Calculated properties

According to DFT (PBEsol), Ga3AlBSb5 [R3m] (+1% biaxial strain in the (0001) plane) has a density of states within about 0.2 eV of the Fermi energy of 0.042 states/eV per atom, an elastic strain energy of 1.997 meV per atom and an average in-plane stress (tensile positive) of 1.186 GPa.